crystal	functional	interface energy [J/m²]
CoSn₂/InP(001)	r2SCAN meta-GGA	0.63
Zr2Cu on Si(001)	r2SCAN meta-GGA	-1.32
RhO₂/AlSb(110)	r2SCAN meta-GGA	-6.77
Ta on ZnS(001)	r2SCAN meta-GGA	0.12
NiSi₂/ZnS(001)	r2SCAN meta-GGA	0.52
Y₅Sn₃/CdZnTe₂(001)	r2SCAN meta-GGA	-0.68
ZrB₂/4H-SiC(0001̄)	r2SCAN meta-GGA	1.42
VP/AlGaN₂(0001)	r2SCAN meta-GGA	1.59
VPd₂/ZnO(0001̄)	r2SCAN meta-GGA	-0.37
LaS/4H-SiC(0001)	r2SCAN meta-GGA	2.18
Sn/ZnO(0001̄)	r2SCAN meta-GGA	0.70
OsO₂/Si(110)	r2SCAN meta-GGA	-4.97
YB2 on ZnO(000-1)	r2SCAN meta-GGA	-4.22
TiAl/AlAs(110)	r2SCAN meta-GGA	0.26
Hf2Ni on GaN(0001)	r2SCAN meta-GGA	-2.58
NiSi/Si(110), with interfacial Hf	r2SCAN meta-GGA	0.92